First-principles data

When a neutral Cu interstitial in Pb5STe4 [C2/m] (30-atom cell) is calculated with HSE, the calculated largest spacing between adjacent energy levels near the Fermi level is 0.928 eV and the calculated electronic gap between occupied and empty levels is 0.000 eV.
When GeSiO4 [#109] is calculated with HSE, the calculated largest spacing between adjacent energy levels near the Fermi level is 5.254 eV and the calculated electronic gap between occupied and empty levels is 5.254 eV.
When Cs substituting for K (site 3 of 3) in K3NaZn2Sn2 [Pm] (1 in 12) is calculated with revM11, the calculated largest spacing between adjacent energy levels near the Fermi level is 4.538 eV and the calculated electronic gap between occupied and empty levels is 4.538 eV.
We ran DD-r2SCANH on BaHAt [#129] and found that its calculated largest spacing between adjacent energy levels near the Fermi level is 4.324 eV and its calculated electronic gap between occupied and empty levels is 4.324 eV.
In the lab, Mg3V2O8 (Cmce) shows an optical gap of 3.85 eV (fundamental absorption boundary, optical absorption). We ran PBEsol+U on Mg3V2O8 [Cmce] and found that its calculated largest spacing between adjacent energy levels near the Fermi level is 3.695 eV and its calculated electronic gap between occupied and empty levels is 3.695 eV.
When neutral P on the Sb site (P_Sb) in Al7P4Sb3 [#146] (supercell of 42 atoms) is calculated with HSE, the calculated largest spacing between adjacent energy levels near the Fermi level is 1.881 eV and the calculated electronic gap between occupied and empty levels is 1.881 eV.
We ran HSE on Cs4HClBr2 [#10] and found that its calculated largest spacing between adjacent energy levels near the Fermi level is 4.193 eV and its calculated electronic gap between occupied and empty levels is 4.193 eV.
When substitutional Zn on the Cu site (Zn_Cu) in CuInHfSe4 [#74] (1 out of 4) is calculated with SCAN+rVV10, the calculated largest spacing between adjacent energy levels near the Fermi level is 0.254 eV and the calculated electronic gap between occupied and empty levels is 0.000 eV.
In the lab, ZnO (P63mc) shows a band gap of 3.37 eV (300 K). We ran vdW-DF3-opt2 on ZnO [#223] and found that its calculated largest spacing between adjacent energy levels near the Fermi level is 0.885 eV and its calculated electronic gap between occupied and empty levels is 0.885 eV.
As measured, undoped WO3 (phase not stated) has a band gap of 2.7 eV (indirect, approximate). We ran DD-r2SCANH on substitutional P on the O site (P_O) (next to 1 W) in h-WO3 [#193] (1 out of 18) (remark: doubtful) and found that its calculated largest spacing between adjacent energy levels near the Fermi level is 1.555 eV.
We ran r2SCAN0 on substitutional Sr on the Ca site (Sr_Ca) (8-fold site) in Ca4IrO6 [#167] (1 out of 16) and found that its calculated largest spacing between adjacent energy levels near the Fermi level is 2.478 eV, its calculated electronic gap between occupied and empty levels is 2.215 eV, its total magnetic moment per cell is 4 μ_B and its largest local magnetic moment (spin contribution) is 0.603 μ_B.
We ran r²SCAN on substitutional In on the Cd site (In_Cd) in hexagonal LiCdBO3 (1 out of 6) and found that its calculated largest spacing between adjacent energy levels near the Fermi level is 2.468 eV and its calculated electronic gap between occupied and empty levels is 0.000 eV.
We ran r²SCAN on substitutional Pb on the Bi site (Pb_Bi) (site 2 of 2) in ScBi2InO6 [#146] (1 out of 8) and found that its calculated largest spacing between adjacent energy levels near the Fermi level is 2.611 eV and its calculated electronic gap between occupied and empty levels is 0.487 eV.
We ran HSE on the neutral H vacancy (V_H) (site 2 of 2) in NaAcFeH6 [#156] (supercell of 27 atoms) and found that its calculated largest spacing between adjacent energy levels near the Fermi level is 1.952 eV, its calculated electronic gap between occupied and empty levels is 1.952 eV, its total magnetic moment per cell is 1 μ_B and its largest local magnetic moment (spin contribution) is 0.399 μ_B.
In experiments on Si0.5Ge0.5 (alloy, amorphous), the optical gap is 1.45 eV (film, hydrogenated a-Si,Ge:H, about 50 at.% Ge, glow discharge, Tauc plot). When SiGe [#59] is calculated with HSE, the calculated largest spacing between adjacent energy levels near the Fermi level is 0.721 eV and the calculated electronic gap between occupied and empty levels is 0.721 eV.
When Al2BiSbO8 [#65] is calculated with BEEF-vdW, the calculated largest spacing between adjacent energy levels near the Fermi level is 1.004 eV and the calculated electronic gap between occupied and empty levels is 0.221 eV.